[r2SCAN meta-GGA] non-crystalline Hf₂₃.₉Ba₁₈.₈O₃₈.₄N₁₈.₉ (remark: a learned potential made the glass): static dielectric constant = 16.784
[r2SCAN meta-GGA] amorphous Ge49Se51 (remark: a learned potential made the glass): static dielectric constant = 20.322
[r2SCAN meta-GGA] non-crystalline Al₂₅.₂Si₉.₂Hf₇.₆O₃₁.₃N₂₆.₇ (remark: a learned potential made the glass): static dielectric constant = 11.576
[r2SCAN meta-GGA] amorphous Si39B35Al26 oxynitride with 38% N (remark: a learned potential made the glass): static dielectric constant = 6.281
[r2SCAN meta-GGA] non-crystalline Hf₃₀.₇La₃.₈O₆₂.₂N₃.₃ (remark: a learned potential made the glass): static dielectric constant = 21.278
[r2SCAN meta-GGA] non-crystalline Ta-Zr-O (cation ratio Ta:Zr = 78:22) (remark: a learned potential made the glass): static dielectric constant = 19.353
[r2SCAN meta-GGA] non-crystalline Si-B-O (cation ratio Si:B = 92:8) (remark: a learned potential made the glass): static dielectric constant = 3.601
[r2SCAN meta-GGA] non-crystalline SiN₀.₆₃₉ (density 2.563 g/cm³) (remark: a learned potential made the glass): static dielectric constant = 11.825
[r2SCAN meta-GGA] non-crystalline Si₃₆.₈B₃.₂O₂₃.₄N₃₆.₆ (remark: a learned potential made the glass): static dielectric constant = 6.971
[r2SCAN meta-GGA] amorphous La72Al28 oxide (remark: a learned potential made the glass): static dielectric constant = 21.228
[r2SCAN meta-GGA] amorphous Al59B25Ti16 oxide (remark: a learned potential made the glass): static dielectric constant = 9.007
[r2SCAN meta-GGA] non-crystalline titanium lanthanum oxide (Ti₀.₅₂La₀.₄₈O₁.₇₆) (remark: a learned potential made the glass): static dielectric constant = 25.582
[r2SCAN meta-GGA] non-crystalline Al₂₅.₇La₁₆B₂.₇O₃₄N₂₁.₇ (remark: a learned potential made the glass): static dielectric constant = 17.837
[r2SCAN meta-GGA] non-crystalline (Si₀.₉₃Zr₀.₀₇)O₂ (remark: a learned potential made the glass): static dielectric constant = 4.256
[r2SCAN meta-GGA] non-crystalline hafnium tantalum strontium oxide (Hf₀.₅₂Ta₀.₃₈Sr₀.₁O₂.₀₉) (remark: a learned potential made the glass): static dielectric constant = 17.878
[r2SCAN meta-GGA] amorphous B63H30N7 at 1.746 g/cm³ (remark: a learned potential made the glass): static dielectric constant = 6.758
[r2SCAN meta-GGA] non-crystalline Se-Si (33 at.% Si, balance Se) (remark: a learned potential made the glass): static dielectric constant = 5.817
[r2SCAN meta-GGA] amorphous Sn52Zn28Ge20 oxide (remark: a learned potential made the glass): static dielectric constant = 13.009
[r2SCAN meta-GGA] non-crystalline Si-Al-B-O (cation ratio Si:Al:B = 81:12:7) (remark: a learned potential made the glass): static dielectric constant = 3.786
[r2SCAN meta-GGA] non-crystalline (La₀.₅₂Al₀.₂₁Lu₀.₁₆Sc₀.₁₁)₂O₃ (remark: a learned potential made the glass): static dielectric constant = 20.340
[r2SCAN meta-GGA] non-crystalline silicon titanium aluminum zirconium oxide (Si₀.₆₁Ti₀.₂₅Al₀.₀₈Zr₀.₀₆O₁.₉₆) (remark: a learned potential made the glass): static dielectric constant = 7.309
[r2SCAN meta-GGA] amorphous Sn43Ga39In18 oxide (remark: a learned potential made the glass): static dielectric constant = 14.445
[r2SCAN meta-GGA] non-crystalline Al₁₉.₇Si₇.₆La₇.₂Hf₅.₆O₄₆.₁N₁₃.₈ (remark: a learned potential made the glass): static dielectric constant = 14.508
[r2SCAN meta-GGA] non-crystalline Si₃₀.₅Zr₉.₆O₁₉.₂N₄₀.₇ (remark: a learned potential made the glass): static dielectric constant = 11.636
[r2SCAN meta-GGA] non-crystalline Se-As-Ge (15 at.% As and 10 at.% Ge, balance Se) (remark: a learned potential made the glass): static dielectric constant = 9.063
[r2SCAN meta-GGA] non-crystalline Si₀.₇₄₁N₀.₂₅₉:H (15 at.% H, density 2.048 g/cm³) (remark: a learned potential made the glass): static dielectric constant = 11.019
[r2SCAN meta-GGA] amorphous Si58Al42 oxynitride with 49% N (remark: a learned potential made the glass): static dielectric constant = 8.011
[r2SCAN meta-GGA] non-crystalline Si₂₉.₃Sr₆.₂Al₅.₈O₂₉.₄N₂₉.₄ (remark: a learned potential made the glass): static dielectric constant = 8.418
[r2SCAN meta-GGA] non-crystalline Si₂₅.₇B₁₁.₄Y₂.₄O₃₇.₅N₂₃ (remark: a learned potential made the glass): static dielectric constant = 6.122
[r2SCAN+rVV10] non-crystalline Se-S-Te-As (31 at.% S, 15 at.% Te and 13 at.% As, balance Se) (remark: a learned potential made the glass): static dielectric constant = 14.2
[r2SCAN meta-GGA] non-crystalline La₂₃.₁Al₁₁.₁Hf₇O₄₅.₂N₁₃.₅ (remark: a learned potential made the glass): static dielectric constant = 21.536
[r2SCAN meta-GGA] non-crystalline SiN₀.₆₁₃ (density 2.332 g/cm³) (remark: a learned potential made the glass): static dielectric constant = 11.505